{"formula": "HfMoN₂", "sg": "Pnma", "xc": "r2SCAN", "unscreened plasma energy of the conduction electrons [eV]": 3.10, "lowest principal unscreened plasma frequency [eV]": 2.55, "lowest plasmon energy [eV]": 15.34, "solar-weighted absorptance of an optically thick sample [%]": 55, "visible transmittance T_vis at a film thickness of 10 nm [%]": 27, "hyperbolic bandwidth [eV]": 0.00}
{"formula": "PtAu₂Zn₃", "sg": "P4/mmm", "xc": "r2SCAN", "unscreened plasma energy of the conduction electrons [eV]": 7.72, "lowest principal unscreened plasma frequency [eV]": 7.32, "localized surface plasmon resonance quality factor −ε1/ε2 at 633 nm": 2.1, "solar-weighted absorptance of an optically thick sample [%]": 22, "visible transmittance T_vis at a film thickness of 10 nm [%]": 40, "hyperbolic bandwidth [eV]": 0.00}
{"formula": "Sc₃Rh₂Sn", "sg": "P4/mmm", "xc": "r2SCAN", "unscreened plasma energy of the conduction electrons [eV]": 3.71, "lowest principal unscreened plasma frequency [eV]": 3.64, "lowest plasmon energy [eV]": 12.28, "localized surface plasmon resonance quality factor −ε1/ε2 at 633 nm": 0.02, "solar-weighted absorptance of an optically thick sample [%]": 44, "visible transmittance T_vis at a film thickness of 10 nm [%]": 27}
{"formula": "Mo₂Pt", "sg": "I4₁/amd", "xc": "r2SCAN", "unscreened plasma energy of the conduction electrons [eV]": 4.85, "lowest principal unscreened plasma frequency [eV]": 3.71, "lowest plasmon energy [eV]": 13.23, "localized surface plasmon resonance quality factor −ε1/ε2 at 633 nm": 0.32, "solar-weighted absorptance of an optically thick sample [%]": 30, "visible transmittance T_vis at a film thickness of 10 nm [%]": 14}
{"formula": "MoAl", "sg": "Fd-3m", "xc": "r2SCAN", "unscreened plasma energy of the conduction electrons [eV]": 3.55, "lowest plasmon energy [eV]": 19.78, "localized surface plasmon resonance quality factor −ε1/ε2 at 633 nm": 0.37, "solar-weighted absorptance of an optically thick sample [%]": 40, "visible transmittance T_vis at a film thickness of 10 nm [%]": 29, "average interband dielectric loss factor ε″ over the 800–2500 nm band": 54}
{"formula": "Sr₂SnN", "sg": "Cmcm", "xc": "r²SCAN+rVV10", "unscreened plasma energy of the conduction electrons [eV]": 3.73, "lowest principal unscreened plasma frequency [eV]": 0.42, "lowest plasmon energy [eV]": 7.46, "solar-weighted absorptance of an optically thick sample [%]": 53, "visible transmittance T_vis at a film thickness of 10 nm [%]": 40, "hyperbolic bandwidth [eV]": 1.70}
{"formula": "NbW₂MoB₄", "sg": "Amm2", "xc": "r2SCAN", "unscreened plasma energy of the conduction electrons [eV]": 5.49, "lowest principal unscreened plasma frequency [eV]": 5.44, "localized surface plasmon resonance quality factor −ε1/ε2 at 633 nm": 0.27, "solar-weighted absorptance of an optically thick sample [%]": 36, "visible transmittance T_vis at a film thickness of 10 nm [%]": 25, "hyperbolic bandwidth [eV]": 0.00}
{"formula": "WNi2", "sg": "Immm", "xc": "r2SCAN", "unscreened plasma energy of the conduction electrons [eV]": 5.32, "lowest principal unscreened plasma frequency [eV]": 3.68, "lowest plasmon energy [eV]": 17.18, "solar-weighted absorptance of an optically thick sample [%]": 39, "visible transmittance T_vis at a film thickness of 10 nm [%]": 14, "hyperbolic bandwidth [eV]": 0.05}